First-principles data

DFT-PBEsol run on tetragonal SnCu2MgTe4 (space group I-42m, #121), point defect Nb_Sn, 1/4 substitution (remark: doubtful: the moment doesn't fit the electron count, so bands are partly filled on this k-mesh) finished: total spin moment per cell = 0.704 Bohr magnetons, maximum site-projected spin moment = 0.544 Bohr magnetons
DFT-PBEsol run on orthorhombic Au2Sr2Ge3 (space group Cmcm, #63) finished: heat of formation = -0.58 eV atom⁻¹
DFT-PBEsol run on CsNa2F3 (space group Immm), (010) surface, 9.1 Å film finished: ionization potential = 6.11 eV
DFT-PBEsol run on monoclinic Nb3B4 (space group C2/m, #12), point defect Zr_Nb (7-fold site), 1/15 substitution finished: ΔE_sub = 0.00 eV
r2SCAN+rVV10 run on rhombohedral Cu6Pt (space group R-3, #148) (remark: doubtful: it includes the strain energy of another functional's geometry) finished: heat of formation = -0.08 eV atom⁻¹
DFT (LDA) run on Zr4N5 (space group I4/m) (remark: doubtful: it includes the strain energy of another functional's geometry) finished: heat of formation = -1.94 eV atom⁻¹
hybrid DFT (HSE06) run on monoclinic NiCu5Ag2Ru4 (space group Cm, #8) finished: calculated electronic band gap = 0.00 eV
r2SCAN+D3(BJ) run on monoclinic ordered Hf0.5Zr0.5S1.25Te0.75 (space group Pm, #6) finished: unit cell dimension a = 6.485 Å, cell length b = 3.718 Å, unit-cell edge length c = 13.04 Å, density = 5.733 g/cm³, average nearest-neighbor distance ⟨dNN⟩ = 2.629 Å, β (conventional cell) = 94.23 °
DFT-PBEsol run on (10-10) trigonal CuNi2Co2 surface (space group P-3m1, #164), 6.4 Å thick film finished: average nearest-neighbor distance ⟨dNN⟩ = 2.360 Å, extent of the slab's atomic coordinates along the surface normal = 5.397 Å, shortest nearest-neighbor distance = 2.286 Å
r2SCAN+D3(BJ)-ATM run on orthorhombic ordered Zr0.625Ti0.375N (space group Cmm2, #35), neutral point defect V_N (site 2 of 4), 32 atoms per supercell, pure elements as reference finished: formation energy = 3.36 eV
DFT-PBEsol run on Mg7Sn (space group I4/mmm), In substituting for Sn, 1 in 9 finished: ΔE_sub = 0.23 eV
hybrid DFT (HSE06) run on (100) tetragonal TaAsO5 surface (space group P4/n, #85), 10.0 Å thick film finished: calculated minimum direct band gap = 4.172 eV
DFT-PBEsol run on tetragonal MgSr8Ba2 (space group P4/mmm, #123) finished: electronic density of states near the Fermi level (within about 0.4 eV) = 1.555 states/eV per atom
DFT-PBEsol run on Ni2PdFe2Mn, (110) film, film thickness ~7 Å, plane indexed on the ordered lattice, Pt replacing the outermost Mn atoms finished: calculated electronic band gap = 0.00 eV
DFT (r2SCAN) run on TiWPt2Si4 (space group P4/mmm), V substituting for Ti, 1 in 4 finished: ΔE_sub = 0.78 eV
hybrid DFT (HSE06) run on (11-20) rhombohedral Ga4Pd2RhBa surface (space group R-3m, #166), 8.5 Å thick film finished: calculated electronic band gap = 0.00 eV
r2SCAN+D3(BJ) run on GeSbSe (space group C2/m), sheet, 1 layer finished: E_vac − E_CBM = 4.26 eV
r2SCAN-L run on tetragonal Au3PdZr2 (space group P4mm, #99), point defect Cd_Pd, 1/4 substitution finished: electronic density of states near the Fermi level (within about 0.4 eV) = 0.507 states/eV per atom
MS-PBEl run on LiTl2TiCl6 (space group P-3m1) finished: maximum site-projected spin moment = 0.887 Bohr magnetons
SevenNet-l3i5 (machine-learned potential) run on hexagonal Cu2Au3Zr3 (space group P-62m, #189) (remark: doubtful: it relaxed to a cell whose proportions differ from the given one's by over 8%) finished: heat of formation = -0.41 eV atom⁻¹
DFT (r2SCAN) run on InPt4, (100) film, thickness ≈ 9 Å, indexed as {310} in the underlying cubic cell, Ni substituted for the outermost Pt finished: magnetization M = 0.23 Bohr magnetons per atom
DFT-PBEsol run on Föppl-structure dilithium peroxide, point defect Ti_Li (site 2 of 2), 1/16 substitution finished: unit cell dimension a = 3.062 Å, unit-cell edge length c = 8.153 Å, average of the 6 shortest interatomic distances from the doping site = 1.964 Å, lattice volume change on a per-atom basis = 3.537 %
hybrid DFT (HSE06) run on Co3NiO8 (space group R-3m) finished: magnetization M = 0.25 Bohr magnetons per atom
DFT-PBEsol run on (100) Cu2Sb-type manganese aluminum germanide surface, 7.7 Å thick film finished: surface energy σ = 1.64 J/m²